First-principles data

Crystal	Symmetry	Functional	Result
monoclinic Cs2In2Bi2O	C2/m	r2SCAN+rVV10	electrons per atom (filled shells, Bi 6s) 1.7; band centre from the valence band top (filled shells, Bi 6s) -10.28 eV; electrons per atom (filled shells, Bi 6p) 3.7; band centre from the valence band top (filled shells, Bi 6p) -1.57 eV; electrons per atom (filled shells, O 2p) 5.1; band centre from the valence band top (filled shells, O 2p) -2.93 eV
Sc4PdPtCu2	R-3m	r²SCAN	electrons per atom (filled shells, Cu 3d) 9.7; band centre from the Fermi level (filled shells, Cu 3d) -3.27 eV
monoclinic Pb3WO6	P21/c	r2SCAN+rVV10	electrons per atom (filled shells, O 2p) 4.9; band centre from the valence band top (filled shells, O 2p) -2.83 eV
BaLaAu3	Cmcm	r²SCAN	electrons per atom (filled shells, Ba 5p) 6.0; band centre from the Fermi level (filled shells, Ba 5p) -13.95 eV; electrons per atom (filled shells, La 5d) 2.2; band centre from the Fermi level (filled shells, La 5d) -2.55 eV; electrons per atom (filled shells, La 4f) 0.2; band centre from the Fermi level (filled shells, La 4f) -2.58 eV
rhombohedral BiNi2InO6	R3	r2SCAN+U	electrons per atom (filled shells, Bi 6s) 1.1; band centre from the valence band top (filled shells, Bi 6s) -9.22 eV; electrons per atom (filled shells, Bi 6p) 1.1; band centre from the valence band top (filled shells, Bi 6p) -4.49 eV; electrons per atom (filled shells, Ni 3d) 8.2; band centre from the valence band top (filled shells, Ni 3d) -2.43 eV
orthorhombic Sr2BiGaS5	Cmc21	r2SCAN+rVV10	electrons per atom (filled shells, Bi 6s) 2.0; band centre from the valence band top (filled shells, Bi 6s) -9.70 eV; electrons per atom (filled shells, Bi 6p) 2.2; electrons per atom (filled shells, Ga 4s) 1.0; band centre from the valence band top (filled shells, Ga 4s) -7.60 eV; electrons per atom (filled shells, Ga 4p) 1.8
InAlS3	P21/m	r2SCAN+rVV10	electrons per atom (filled shells, In 5s) 0.9; band centre from the valence band top (filled shells, In 5s) -5.99 eV; electrons per atom (filled shells, In 5p) 1.5; electrons per atom (filled shells, Al 3p) 1.7; electrons per atom (filled shells, S 3p) 4.7; band centre from the valence band top (filled shells, S 3p) -2.25 eV
MnCoAs2	Pnnm	r²SCAN	electrons per atom (filled shells, As 4p) 3.8; band centre from the Fermi level (filled shells, As 4p) -3.87 eV
orthorhombic Y3PtGe2	Pnma	r²SCAN	electrons per atom (filled shells, Y 4d) 2.0; band centre from the Fermi level (filled shells, Y 4d) -2.30 eV; electrons per atom (filled shells, Pt 5d) 8.9; band centre from the Fermi level (filled shells, Pt 5d) -3.97 eV; electrons per atom (filled shells, Ge 4s) 1.4; band centre from the Fermi level (filled shells, Ge 4s) -8.68 eV
rhombohedral Ca2Y2Rh3	R-3m	r²SCAN	electrons per atom (filled shells, Y 4d) 2.0; band centre from the Fermi level (filled shells, Y 4d) -2.18 eV; electrons per atom (filled shells, Rh 4d) 8.7; band centre from the Fermi level (filled shells, Rh 4d) -1.93 eV
trigonal Ba6PtRu2O12Cl2	P-3m1	r²SCAN	electrons per atom (filled shells, Ba 5p) 5.9; band centre from the valence band top (filled shells, Ba 5p) -11.82 eV; electrons per atom (filled shells, Pt 5d) 7.6; band centre from the valence band top (filled shells, Pt 5d) -3.96 eV; electrons per atom (filled shells, Ru 4d) 5.6; band centre from the valence band top (filled shells, Ru 4d) -4.15 eV
C15H17FN2O2	P-1	r2SCAN+rVV10	electrons per atom (filled shells, N 2p) 3.2; band centre from the valence band top (filled shells, N 2p) -5.31 eV; electrons per atom (filled shells, F 2p) 5.2; band centre from the valence band top (filled shells, F 2p) -6.47 eV
Mn3Co4Ge6	Cmm2	r²SCAN	electrons per atom (filled shells, Ge 4p) 2.9; band centre from the Fermi level (filled shells, Ge 4p) -4.20 eV
Zr4Pt	I4/mmm	r²SCAN	electrons per atom (filled shells, Zr 4d) 3.1; band centre from the Fermi level (filled shells, Zr 4d) -1.61 eV; electrons per atom (filled shells, Pt 5d) 8.9; band centre from the Fermi level (filled shells, Pt 5d) -4.12 eV
triclinic C16H17CuNO4S	P-1	r2SCAN+rVV10	electrons per atom (filled shells, C 2p) 2.7; band centre from the valence band top (filled shells, C 2p) -5.28 eV; electrons per atom (filled shells, O 2p) 4.7; band centre from the valence band top (filled shells, O 2p) -4.29 eV; electrons per atom (filled shells, S 3p) 3.9; band centre from the valence band top (filled shells, S 3p) -2.99 eV
hexagonal Fe7Ge4	P-6m2	r²SCAN	electrons per atom (filled shells, Fe 3d) 6.8; band centre from the Fermi level (filled shells, Fe 3d) -2.70 eV; electrons per atom (filled shells, Ge 4s) 1.5; band centre from the Fermi level (filled shells, Ge 4s) -9.65 eV; electrons per atom (filled shells, Ge 4p) 3.2; band centre from the Fermi level (filled shells, Ge 4p) -4.18 eV
monoclinic Y2Ni2Zn3	C2/m	r²SCAN	electrons per atom (filled shells, Y 4d) 2.5; band centre from the Fermi level (filled shells, Y 4d) -2.28 eV; electrons per atom (filled shells, Ni 3d) 9.0; band centre from the Fermi level (filled shells, Ni 3d) -1.92 eV; electrons per atom (filled shells, Zn 3d) 9.9; band centre from the Fermi level (filled shells, Zn 3d) -7.39 eV
orthorhombic Pd6Cu5Al	Cmmm	r²SCAN	electrons per atom (filled shells, Pd 4d) 9.5; band centre from the Fermi level (filled shells, Pd 4d) -2.96 eV; electrons per atom (filled shells, Cu 3d) 9.8; band centre from the Fermi level (filled shells, Cu 3d) -2.16 eV; electrons per atom (filled shells, Al 3p) 2.1; band centre from the Fermi level (filled shells, Al 3p) -4.15 eV
monoclinic Sr6Bi2PSe	P21/c	r2SCAN+rVV10	electrons per atom (filled shells, Bi 6s) 1.8; band centre from the Fermi level (filled shells, Bi 6s) -10.79 eV; electrons per atom (filled shells, Bi 6p) 4.9; band centre from the Fermi level (filled shells, Bi 6p) -2.18 eV; electrons per atom (filled shells, P 3p) 5.0; band centre from the Fermi level (filled shells, P 3p) -2.37 eV
rhombohedral MnPS3	R-3	r2SCAN+rVV10	electrons per atom (filled shells, Mn 3d) 5.3; band centre from the valence band top (filled shells, Mn 3d) -2.60 eV; electrons per atom (filled shells, P 3p) 2.9; electrons per atom (filled shells, S 3p) 4.6; band centre from the valence band top (filled shells, S 3p) -3.08 eV
triclinic Li2MgW2O8	P-1	r²SCAN	electrons per atom (filled shells, W 5d) 3.1; band centre from the valence band top (filled shells, W 5d) -4.08 eV; electrons per atom (filled shells, O 2p) 5.0; band centre from the valence band top (filled shells, O 2p) -2.32 eV
cubic Ti3NiGa2C	Fd-3m	r²SCAN	electrons per atom (filled shells, Ga 4p) 2.6; band centre from the Fermi level (filled shells, Ga 4p) -3.25 eV; electrons per atom (filled shells, C 2p) 3.4; band centre from the Fermi level (filled shells, C 2p) -3.39 eV
monoclinic Na3BiSc2Te6	C2/m	r2SCAN+rVV10	electrons per atom (filled shells, Bi 6s) 2.0; band centre from the valence band top (filled shells, Bi 6s) -10.45 eV; electrons per atom (filled shells, Bi 6p) 2.5; electrons per atom (filled shells, Sc 3d) 1.6; band centre from the valence band top (filled shells, Sc 3d) -1.84 eV; electrons per atom (filled shells, Te 5s) 1.8
tetragonal Mn6Ga2N	P4/mmm	r²SCAN	electrons per atom (filled shells, Mn 3d) 5.5; band centre from the Fermi level (filled shells, Mn 3d) -3.24 eV; electrons per atom (filled shells, Ga 4s) 1.4; band centre from the Fermi level (filled shells, Ga 4s) -7.02 eV; electrons per atom (filled shells, Ga 4p) 2.9; band centre from the Fermi level (filled shells, Ga 4p) -3.23 eV